DFT results

(11-20) AuInPd2Sc4 surface (space group R-3m), t_film = 11.8 Å | SCAN+rVV10 | density of states within about 0.2 eV of the Fermi level: 0.656 states/eV per atom
AuS2Sb2 (space group P2_1/m) | HISS | density of states within about 0.2 eV of the Fermi level: 0.139 states/eV per atom
(001) CoNi2Se4 surface (space group C2/m), t_film = 15.9 Å | BEEF-vdW | density of states within about 0.2 eV of the Fermi level: 0.798 states/eV per atom
(110) Co3Fe4Ni2Pt surface (space group P4mm), t_film = 6.0 Å | DFT (r2SCAN) | density of states within about 0.2 eV of the Fermi level: 0.512 states/eV per atom | largest spin moment on one atom: 3.236 μB
Fe7Co2 (space group P-3m1), (10-10) surface, 6.9 Å film | hybrid DFT (HSE06) | density of states within about 0.2 eV of the Fermi level: 0.199 states/eV per atom | spin polarisation near the Fermi level: 3.36 % | largest spin moment on one atom: 3.266 μB
(10-11) hexagonal tantalum diboride surface, t_film = 4.1 Å | DFT (PBEsol) | density of states within about 0.2 eV of the Fermi level: 0.240 states/eV per atom
(10-10) CaPt2 surface (space group P6_3/mmc), t_film = 13.9 Å | SOGGA | density of states within about 0.2 eV of the Fermi level: 0.645 states/eV per atom
(010) ClN2Sr2 surface (space group C2/c), t_film = 6.1 Å | DFT (r2SCAN) | density of states within about 0.2 eV of the Fermi level: 0.355 states/eV per atom
(101) Sb2Ti5Zn surface (space group I4/mcm), t_film = 9.2 Å | hybrid DFT (HSE06) | density of states within about 0.2 eV of the Fermi level: 0.613 states/eV per atom
(100) CuGaPt4 surface (space group C2/m), t_film = 11.0 Å | vdW-DF2 | density of states within about 0.2 eV of the Fermi level: 0.667 states/eV per atom
AuMg3Pd2Y3 (space group P-62m) | r2SCAN+SOC | density of states within about 0.2 eV of the Fermi level: 0.779 states/eV per atom
BaPdP (space group P-6m2), (11-20) surface, 6.2 Å film | DFT (PBEsol) | density of states within about 0.2 eV of the Fermi level: 0.969 states/eV per atom
ScHf2Zn9 (space group C2/m), (100) surface, 12.5 Å film | r2SCAN+SOC | density of states within about 0.2 eV of the Fermi level: 0.579 states/eV per atom
(100) CrTa5 surface (space group C2/m), t_film = 9.7 Å | DFT (r2SCAN) | density of states within about 0.2 eV of the Fermi level: 1.060 states/eV per atom
(11-20) Cu2InIrSc4 surface (space group R-3m), t_film = 11.6 Å | DFT (r2SCAN) | density of states within about 0.2 eV of the Fermi level: 0.674 states/eV per atom
GdPPt, (11-20) thin film, about 10 Å thick, with lanthanum in place of the outermost gadolinium | hybrid DFT (HSE06) | density of states within about 0.2 eV of the Fermi level: 0.202 states/eV per atom | spin polarisation near the Fermi level: 16.78 % | largest spin moment on one atom: 7.115 μB
(11-20) Mo4Ta2W3 surface (space group P-3m1), t_film = 8.9 Å | DFT (PBEsol) | density of states within about 0.2 eV of the Fermi level: 0.718 states/eV per atom
(001) Bi2CaIn3 surface (space group C2/c), t_film = 8.9 Å | DFT (r2SCAN) (remark: doubtful: the cells may differ in a second way, such as a distortion that only some of them made, so their differences needn't come from the stated change) | density of states within about 0.2 eV of the Fermi level: 0.281 states/eV per atom
(101) Ir5Ta4Zn surface (space group P4/mmm), t_film = 11.4 Å | DFT (r2SCAN) | density of states within about 0.2 eV of the Fermi level: 0.676 states/eV per atom
CuNb2, (101) thin film, ca. 8 Å thick | hybrid DFT (HSE06) | density of states within about 0.2 eV of the Fermi level: 0.897 states/eV per atom
CoCu4, (0001) film, about 10 Å thick ({111} on the underlying cubic axes) | LDA (VWN) | density of states within about 0.2 eV of the Fermi level: 0.630 states/eV per atom | spin polarisation near the Fermi level: -41.92 % | largest spin moment on one atom: 1.455 μB
C2InSnTi4 (space group P-6m2) | SG4 | density of states within about 0.2 eV of the Fermi level: 0.385 states/eV per atom
(10-10) Al3Ni2Pt surface (space group P-3m1), t_film = 3.6 Å | DFT (PBEsol) (remark: doubtful) | density of states within about 0.2 eV of the Fermi level: 0.617 states/eV per atom
Ni3Rh (space group I4/mmm) | vdW-DF2 | density of states within about 0.2 eV of the Fermi level: 1.533 states/eV per atom | mean Fermi velocity: 2.271 10⁵ m/s | spin polarisation near the Fermi level: -24.03 % | largest spin moment on one atom: 0.672 μB